tetragonal AuCu2S4Sb in I-42m, +2% uniaxial strain parallel to [001]
functional: HSEsol
remark: doubtful
calculated band gap: 0.49 eV

cubic BaSi2 in P4332, -1% equibiaxial strain in (111)
functional: HSE06
calculated band gap: 0.36 eV
experimental value: unstrained BaSi2 (orthorhombic, BaSi2 type, Pnma): band gap 1.3 eV (300 K, indirect; one of two listed values)

tetragonal Cl2FRb in P4/mmm
functional: DD-r2SCANH
calculated band gap: 5.82 eV

tetragonal Ag2Au4CdZn in I4/mmm
functional: HSE06
calculated band gap: 0.00 eV